DFT results

HSE06 hybrid DFT run on Co4Cu, (110) film, slab thickness ca. 12 Å, Miller indices {210} in the underlying cubic lattice, Ni substitution at the outermost Co positions finished: density of states N(E) averaged over approximately EF ± 0.2 eV = 0.197 states/eV per atom, degree of spin polarisation around EF = 29.92 %, maximum atom-resolved spin moment = 2.139 Bohr magnetons
DFT-LDA run on tetragonal Cs2RuCl2Br4 (space group I4/mmm), neutral Cl-on-Br antisite, pure-element reservoirs, 36-atom supercell (remark: doubtful: it includes the strain energy of another functional's geometry) finished: formation energy E_f = -0.17 eV
HISS run on trigonal dipalladium silicide (Pd2Si) (space group P31m) finished: density of states N(E) averaged over approximately EF ± 0.4 eV = 0.165 states/eV per atom
rSCAN run on La3CuSiSe7 (space group P63), Bi substituting for Se (site 2 of 3), 1 in 14 (remark: doubtful: it includes the strain energy of another functional's geometry) finished: substitution energy = 3.54 eV